Cu atom occupying an Ta site in amorphous Ta<sub>50</sub>N<sub>32</sub>O<sub>18</sub>, arithmetic mean over sites / PBEsol on r2SCAN geometries (remark: not checked against measurements; a learned potential made the glass; only 2 sites gave a value; sites were chosen for an easy hop of the host's atom) / energy gained on bringing a Ta vacancy from far away to a neighbouring site: -0.07 eV
B on Ta's site in amorphous Ta50Si20N30, mean over sites / r²SCAN (remark: not checked against measurements; a learned potential made the glass; some hops differ from the host atom's; only 1 site gave a value; sites were chosen for an easy hop of the host's atom) / energy gained on bringing a Ta vacancy from far away to a neighbouring site: 0.22 eV / difference in vacancy-mediated diffusion activation energy from Ta self-diffusion, taken as barrier difference less vacancy binding energy: -1.25 eV